Computed values

Experimentally, TaAs2 (NbAs2 type, C2/m) has a density of 10.34 g/cm³ (X-ray density, X-ray diffraction). When TaAs<sub>2</sub> (space group I4/mmm, no. 139) is calculated with PBE+D3(BJ), the calculated density is 11.24 g cm⁻³, the average nearest-neighbor distance is 2.761 angstrom, the lattice constant a is 3.395 angstrom, the unit cell dimension c is 8.479 angstrom and the average distance from the Ta site to its 8 nearest neighbors is 2.768 angstrom.
When Y2HfZrO7 (space group Cm) is calculated with PW91, the CBM effective mass is 0.50 m0.
We ran DFT (PBE) on Cu<sub>2</sub>AgAl (space group P2/m, no. 10) and found that its average distance from the Al site to its 12 nearest neighbors is 2.728 angstrom.
We ran DFT (r2SCAN) on Cu<sub>3</sub>SbS<sub>4</sub> (space group I-43m, no. 217) and found that its CBM effective mass is 0.18 m0.
When AgO (space group P4<sub>2</sub>/mmc, no. 131) (-0.8% biaxial strain in the (001) plane) is calculated with DFT (PBE), the lowest ω<sub>opt</sub>(Γ) (< 0 if imaginary) is 110.8 cm^-1.
When B19 TiPt (space group Pmma) is calculated with DFT (PBEsol), the formation energy per atom is -0.95 eV/atom.
When GaIn<sub>3</sub>N<sub>4</sub> (space group Pm, no. 6) (+1.5% biaxial strain in the (001) plane) is calculated with CHGNet 0.3.0+D3(BJ) (machine-learned potential), the total energy per atom referenced to zero strain is 2.696 meV atom⁻¹ and the half-trace of the in-plane stress tensor (compression negative) is 1.952 GPa.
When ZrTiCr2Fe2 (space group Amm2) (-3% biaxial strain in the (010) plane) is calculated with PET-OMat-S (machine-learned potential), the average volume per atom is 13.3 Å3/atom.
When Nb<sub>3</sub>TaN<sub>4</sub> (space group Imm2, no. 44) (-1.2% biaxial strain in the (001) plane) is calculated with MACE-MPA-0 (machine-learned potential), the total energy per atom referenced to zero strain is 6.514 meV atom⁻¹ and the half-trace of the in-plane stress tensor (compression negative) is -8.067 GPa.
When TiSiO<sub>4</sub> (space group Cmmm, no. 65) (on the lattice of SiGeO4) is calculated with DFT (PBE), the average nearest-neighbor distance is 1.804 angstrom and the average distance from the Ti site to its 6 nearest neighbors is 1.925 angstrom.
We ran SevenNet-l3i5 (machine-learned potential) on Sc3TiO6 (space group P-62m) and found that its Hill shear modulus is 34.88 GPa, its polycrystalline Young's modulus (Hill) is 94.63 GPa, its elastic constant C<sub>11</sub> is 132.7 GPa, its elastic constant C<sub>12</sub> is 78.22 GPa, its elastic constant C<sub>13</sub> is 83.31 GPa and its elastic constant C<sub>33</sub> is 292.9 GPa.
We ran DFT (PBEsol) on VMgNaO<sub>4</sub> (space group Cmcm, no. 63) (+1% uniaxial strain along [001]) and found that its total energy per atom referenced to zero strain is 0.454 meV atom⁻¹ and its σ (uniaxial, tension positive) is 1.383 GPa.
When GaIn<sub>3</sub>P<sub>4</sub> (space group R3m, no. 160) is calculated with DFT (PBEsol), the CBM effective mass is 0.06 m0.
We ran DFT (PBEsol) on hcp Mg (space group P6<sub>3</sub>/mmc, no. 194) (+3% biaxial strain in the (10-10) plane) (remark: doubtful) and found that its total energy per atom referenced to zero strain is 7.252 meV atom⁻¹.
We ran DFT (PBE) on TiTa<sub>2</sub>C<sub>3</sub> (space group P-3m1, no. 164) (on the lattice of Hf2TiC3) and found that its average DOS within approximately ±0.2 eV of the Fermi level is 0.345 states/eV per atom, its ħω_p (directional average) is 6.115 eV, its free-carrier plasma energy in the ab plane is 6.084 eV, its ħω_p,c is 6.179 eV, its direction-averaged ρλ is 9.442 10⁻¹⁶ Ω m² and its ρ<sub>0λ</sub> within the basal plane is 9.490 10⁻¹⁶ Ω m².
We ran DFT (PBE) on hcp Sc (space group P63/mmc) (at 6 GPa) and found that its average DOS within approximately ±0.2 eV of the Fermi level is 1.827 states/eV per atom and its average band velocity magnitude at E<sub>F</sub> is 2.580 10⁵ m/s.